Within RPBE on rescaled rev-vdW-DF2 geometries, a layer of F atoms adsorbed on the Rh(111) surface (5.3 F atoms per nm²) (remark: the same calculation in rev-vdW-DF2 missed its lab check on pure metals) is found to have a ⟨E_ads⟩ per F, reference HF(g) − ½ H₂(g), negative if exothermic of 0.38 eV.
a layer of atomically adsorbed F on the Ti₅Si₃(0001) face terminated by both Si and Ti (4.2 F atoms per nm²) was studied in BEEF-vdW on rescaled rev-vdW-DF2 geometries (remark: the same calculation in rev-vdW-DF2 missed its lab check on pure metals), where its ⟨E_ads⟩ per F, reference HF(g) − ½ H₂(g), negative if exothermic equals -2.04 eV.
a layer of atomic F on the N-terminated ε-TaN(10-11) surface (4.8 F atoms per nm²) was studied in BEEF-vdW on rescaled rev-vdW-DF2 geometries (remark: the same calculation in rev-vdW-DF2 missed its lab check on pure metals), where its ⟨E_ads⟩ per F, reference HF(g) − ½ H₂(g), negative if exothermic equals -2.25 eV.